DFT results

With DFT (r2SCAN), we obtain for Bi2Sb2SiO8(510) surface in #54 (remark: may be polar) a surface energy γ of 0.6 J/m2. With DFT (r2SCAN), we obtain for PbBe8Ge7P16(102) surface in #81 (remark: may be polar) a surface energy γ of 1.1 J/m2. With r2SCAN+rVV10, we obtain for HfPdBa2O6(210) surface in #225 a surface energy γ of 1.8 J/m2. With r2SCAN+rVV10, we obtain for SnHgAg2Te4(211) surface in #121 a surface energy γ of 0.4 J/m2. With DFT (r2SCAN), we obtain for the (102) surface of Li2Zn5TiS8 in P-4 (remark: may be polar) a surface energy γ of 0.6 J/m2. With DFT (r2SCAN), we obtain for Ir3Tl5O14(21-31) surface in #166 a surface energy γ of 1.1 J/m2. Calculations on Sr3SiO(110) surface in #62 with r2SCAN+rVV10 yield a surface energy γ of 0.9 J/m2. With r2SCAN+U+rVV10, we obtain for the (11-2) surface of brannerite-type CuV2O6 in C2/m a surface energy γ of 1.1 J/m2. Calculations on Hf3Rh4Te4(210) surface in #215 with DFT (r2SCAN) (remark: may be polar) yield a surface energy γ of 1.3 J/m2. Calculations on H-LaBO3(001) surface in #11 with DFT (r2SCAN) yield a surface energy γ of 0.7 J/m2. With DFT (r2SCAN), we obtain for Hf3Ca8GeO16(100) surface in #11 a surface energy γ of 1.2 J/m2. Calculations on RhLa3C4(112) surface in #71 with r2SCAN+rVV10 yield a surface energy γ of 0.8 J/m2.